Calculated properties

compound, system, functional, remark, result
α-cristobalite SiO2(101) with 4.9 single silanols per nm², "O atom (in C2H6OSSb; bonded to C and Sb; accepting an H bond from O) of the adsorbed product of the step O-Sb(OEt)2* + H2S → O-Sb(OEt)(SH)* + EtOH (earlier: Sb(OEt)3 binds at O-H and loses OEt as EtOH), coverage 0.61 per nm²", r²SCAN+rVV10, the product may have lower forms, interatomic distance between bonded O and C atoms 1.44 Å; interatomic distance between bonded O and Sb atoms 1.98 Å; H-to-acceptor distance in the hydrogen bond received from oxygen 1.66 Å; height h above the top non-H atom of the adsorbate-free slab 1.3 Å
pristine molybdenum (110) substrate, "O atom (in C11H10Co2O5; bonded to C, and to 2 Mo of the surface) of the adsorbed product of the step CCTBA → CO* + C11H10Co2O5* (CCTBA dissociates at its Co-C bond), coverage 0.89 × 10¹⁴ cm⁻²", r²SCAN+rVV10, the product may have lower forms, interatomic distance between bonded O and C atoms 1.34 Å; smallest r(O–Mo) to a substrate atom 2.16 Å; longest O–Mo bond length to the surface 2.24 Å; height h above the top non-H atom of the adsorbate-free slab 1.8 Å
"HfO2(-111) (monoclinic, hydroxylated, 2.3 terminal OH nm⁻² + 2.3 bridging OH nm⁻²)", "O atom (in C6H14O2Ti; bonded to C and Ti) of the adsorbed product of the step O-H* + O-Ti(OiPr)3* → (O)2Ti(OiPr)2* + iPrOH (earlier: Ti(OiPr)4 binds at O-H and loses OiPr as iPrOH), coverage 0.76 × 10¹⁴ cm⁻²", r²SCAN+rVV10, the product may have lower forms, interatomic distance between bonded O and C atoms 1.42 Å; interatomic distance between bonded O and Ti atoms 1.79 Å; height h above the top non-H atom of the adsorbate-free slab 2.0 Å
"hydroxylated MgO(111), with 13.1 bridging OH per nm²", "O atom (in C5H5MgO3; bonded to C and O; one of 2 alike) of the adsorbed product of the step O-Mg(C5H5)* + O3 → O-Mg(C5H5O3)* (earlier: MgCp2 binds at O-H and loses Cp as CpH), coverage 1.09 per nm²", r²SCAN+rVV10, the product may have lower forms, interatomic distance between bonded O and C atoms 1.44 Å; d_O-O 1.45 Å; height h above the top non-H atom of the adsorbate-free slab 4.3 Å
hydroxylated (0001) slab of wurtzite ZnO (bridging OH: 5.6 nm⁻²), "O atom (in C9H21O3Ti; bonded to C and Ti; one of 2 alike) of the adsorbed product of the step O-H* + Ti(OiPr)4 → O-Ti(OiPr)3* + iPrOH, coverage 0.92 × 10¹⁴ cm⁻²", r²SCAN+rVV10, the slab has an unscreened polarization field; the product may have lower forms, interatomic distance between bonded O and C atoms 1.41 Å; interatomic distance between bonded O and Ti atoms 1.88 Å; height h above the top non-H atom of the adsorbate-free slab 2.8 Å
bare W(110), "O atom (in CH3O; bonded to C, and to W of the surface) of reacted Si(nPr)(OMe)3 (split into C5H13O2Si (on W) and CH3O (on W)), coverage 0.67 per nm²", r²SCAN+rVV10, other products may be lower, interatomic distance between bonded O and C atoms 1.41 Å; O–W bond length to the surface 1.91 Å; height h above the top non-H atom of the adsorbate-free slab 2.1 Å
"H/Si(100)-(2×1) (1 ML, one H per dimer atom)", "O atom (in C2HCoO2; bonded to C; one of 2 alike) of the adsorbed product of the step Si-H* + CoCp(CO)2 → Si-Co(CO)2* + CpH, coverage 0.85 × 10¹⁴ cm⁻²", r²SCAN+rVV10, the product may have lower forms, interatomic distance between bonded O and C atoms 1.15 Å; height h above the top non-H atom of the adsorbate-free slab 3.1 Å
"α-Al2O3 (0001) (hydroxylated, bridging OH: 15.3 nm⁻²)", "O atom (in a molecule with no bond to the surface; bonded to C; accepting 2 H bonds from O) of intact adsorbed butanal, coverage 0.73 × 10¹⁴ cm⁻²", r²SCAN+rVV10, -, interatomic distance between bonded O and C atoms 1.22 Å; minimum H···A hydrogen-bond distance with this atom as acceptor A and O as donor 2.00 Å; height h above the top non-H atom of the adsorbate-free slab 2.5 Å
(0001)-oriented β-Si3N4 with surface concentrations of 6.0 × 10¹⁴ NH2/cm² and 6.0 × 10¹⁴ NH/cm², "O atom (in a molecule with no bond to the surface; bonded to C and Si; one of 4 alike) of intact adsorbed Si(OEt)4, coverage 0.67 × 10¹⁴ cm⁻²", r²SCAN+rVV10, -, interatomic distance between bonded O and C atoms 1.43 Å; interatomic distance between bonded O and Si atoms 1.63 Å; height h above the top non-H atom of the adsorbate-free slab 5.0 Å
fluorinated bixbyite In2O3(111) with a bridging fluorine density of 3.4 × 10¹⁴ cm⁻², "O atom (in CHO2; bonded to C, and to In of the surface; one of 2 alike) of reacted HCOOH (split into CHO2 (on In) and H (on O)), coverage 0.56 × 10¹⁴ cm⁻²", r²SCAN+rVV10, other products may be lower, interatomic distance between bonded O and C atoms 1.25 Å; O–In bond length to the surface 2.21 Å; height h above the top non-H atom of the adsorbate-free slab 0.4 Å